Computed values

Q: What does r2SCAN give for MnTeSe (space group F-43m)?
A: The states at the Fermi level per eV per atom of its element (Mn 3d) is 0.12, the states at the Fermi level per eV per atom of its element (Te 5s) is 0.006, the states at the Fermi level per eV per atom of its element (Te 5p) is 0.19 and the states at the Fermi level per eV per atom of its element (Se 4p) is 0.14.

Task: estimate the r2SCAN+U result for NbNiSr2O6 (space group I4/m).
Answer: states at the Fermi level per eV per atom of its element (Sr 4d) 0.001, states at the Fermi level per eV per atom of its element (Ni 3d) 0.22, states at the Fermi level per eV per atom of its element (Nb 4d) 0.021 and states at the Fermi level per eV per atom of its element (O 2p) 0.11

Q: What does r2SCAN give for Zn3Ag2Pt (space group Cmmm)?
A: The states at the Fermi level per eV per atom of its element (Pt 5d) is 0.25, the states at the Fermi level per eV per atom of its element (Ag 4d) is 0.043 and the states at the Fermi level per eV per atom of its element (Zn 3d) is 0.006.

Q: What does r2SCAN give for InCu5Pd6 (space group Cmmm)?
A: The states at the Fermi level per eV per atom of its element (Pd 4d) is 0.13, the states at the Fermi level per eV per atom of its element (Cu 3d) is 0.13, the states at the Fermi level per eV per atom of its element (In 5s) is 0.065 and the states at the Fermi level per eV per atom of its element (In 5p) is 0.27.